First-principles data

A two-dimensional structure of BAs (P3m1) (4 ML) was studied in PW91 (remark: doubtful), where its reciprocal of the direction-averaged inverse hole effective mass equals 0.581 m₀.
Within DFT-PBEsol, Na3LiH8N4 (C2) is found to have a reciprocal of the direction-averaged inverse hole effective mass of 3.547 m₀ and an ω_max(Γ) of the simulation cell of 3384 cm^-1.
GeSc₂SeTeS₂ (Imm2) was studied in DFT-PBEsol (remark: doubtful: the gap is so narrow that the bands may be inverted), where its reciprocal of the direction-averaged inverse hole effective mass equals 0.503 m₀.
Within r²SCAN+D4, InGa₃Te₂SeS (Cm) is found to have a reciprocal of the direction-averaged inverse hole effective mass of 0.366 m₀.
Within DFT-r2SCAN, Pb₄TeSSe₂ (I4/mmm) is found to have a reciprocal of the direction-averaged inverse hole effective mass of 0.124 m₀.
the lithium strontium nitride Li₄SrN₂ (I4₁/amd) was studied in SCAN, where its reciprocal of the direction-averaged inverse hole effective mass equals 4.481 m₀.
In₃Se₂S (Cm) was studied in rev-vdW-DF2, where its reciprocal of the direction-averaged inverse hole effective mass equals 0.136 m₀.
A sheet of BiSb3Se4Te2 (Pm) (2 layers) was studied in PBE+D3(BJ), where its reciprocal of the direction-averaged inverse hole effective mass equals 0.275 m₀.
Within DFT-PBEsol, Mg4ZnO5 (Immm) is found to have a reciprocal of the direction-averaged inverse hole effective mass of 2.117 m₀, a Voigt–Reuss–Hill shear modulus of 112.3 GPa, a Young's modulus E in the Hill approximation of 274.9 GPa, a Poisson's ratio from the Hill-averaged bulk and shear moduli of 0.224 and a polycrystalline longitudinal sound velocity of 8.590 km/s.
Within r²SCAN+D3(BJ), Bi2InSbS6 (Cm) is found to have a reciprocal of the direction-averaged inverse hole effective mass of 0.949 m₀.
cubic BiAlO₃ was studied in TPSS (remark: doubtful), where its reciprocal of the direction-averaged inverse hole effective mass equals 1.208 m₀.
Within DFT-PBE, Na₃PSe₄ (P4̄2₁c) is found to have a reciprocal of the direction-averaged inverse hole effective mass of 0.813 m₀, a Voigt–Reuss–Hill shear modulus of 7.80 GPa, a Young's modulus E in the Hill approximation of 20.74 GPa, an elastic tensor component C11 of 35.42 GPa and an elastic tensor component C12 of 12.28 GPa.
Li₂AlInW₄O₁₆ (C2) was studied in DFT-PBE (remark: doubtful), where its reciprocal of the direction-averaged inverse hole effective mass equals 8.026 m₀.
the cesium potassium indium arsenide Cs₇K₅In₂As₆ (Pm) was studied in DFT-PBE (remark: doubtful), where its reciprocal of the direction-averaged inverse hole effective mass equals 2.492 m₀.
Within PBE+D3(BJ), the indium aluminum gallium arsenide In₂AlGa₂As₅ (P1) is found to have a reciprocal of the direction-averaged inverse hole effective mass of 0.081 m₀.
Within PBE+D3(BJ), a sheet of TiSn2S6 (C2/m) (1 layer) is found to have a reciprocal of the direction-averaged inverse hole effective mass of 0.311 m₀.
Within DFT (LDA), MoSeTe (P63mc) is found to have a reciprocal of the direction-averaged inverse hole effective mass of 1.164 m₀, a Voigt–Reuss–Hill shear modulus of 36.27 GPa, a Young's modulus E in the Hill approximation of 87.69 GPa, an elastic tensor component C11 of 163.4 GPa and an elastic tensor component C12 of 40.15 GPa.
Ag3Br2I (I4/mmm) was studied in PBE+D3, where its reciprocal of the direction-averaged inverse hole effective mass equals 0.390 m₀.
Within DFT-PBEsol, the zirconium tin sulfide ZrSnS₄ (Imma) is found to have a reciprocal of the direction-averaged inverse hole effective mass of 0.636 m₀.
Within DFT (LDA), the aluminum indium oxide AlInO₃ (R3c) is found to have a reciprocal of the direction-averaged inverse hole effective mass of 2.620 m₀.
Within DFT (LDA), SiGe₃N₄O₂ (P1) (remark: doubtful) is found to have a reciprocal of the direction-averaged inverse hole effective mass of 2.307 m₀.
Ge3Sn2SiN8 (Pm) was studied in DFT-PBE (remark: doubtful), where its reciprocal of the direction-averaged inverse hole effective mass equals 3.810 m₀.
BaNbSbO₆ (P312) was studied in revPBE, where its reciprocal of the direction-averaged inverse hole effective mass equals 2.130 m₀ and its ω_max(Γ) of the simulation cell equals 672.6 cm^-1.
Mg3Zn2CdTe6 (P31m) was studied in RPBE+D3, where its reciprocal of the direction-averaged inverse hole effective mass equals 0.309 m₀.